[GGA-PBEsol] zabuyelite (lithium carbonate), (001) facet, d_slab = 8.4 Å: avg. NN distance r_NN = 1.487 angstrom, separation of the film's two opposite outermost atomic planes = 5.979 angstrom, minimum atomic pair distance r_min = 1.284 angstrom